Computed values

Q: What does SevenNet-l3i5 (machine-learned potential) give for Mo substituting for Sn in SnSb2Te4 (space group R-3m) (1 in 4) (remark: doubtful: it includes the strain energy of another functional's geometry)?
A: The substitutional energy is 0.96 eV.

Q: What does r2SCAN give for O at the N position in SrCa₂ZnN (space group Pmmm) (on 1 of 6 sublattice sites)?
A: The substitutional energy is -4.06 eV.

Q: What does HSE06 give for Si substituting for Ge in Cu2GeS3 (space group Imm2) (1 in 5)?
A: The substitutional energy is -0.83 eV.

Q: What does PBEsol give for N at the O position (next to 1 Ge, 1 Hf and 1 Sn) in HfSnGe₂O₈ (space group C2/m) (on 1 of 24 sublattice sites)?
A: The substitutional energy is 4.79 eV.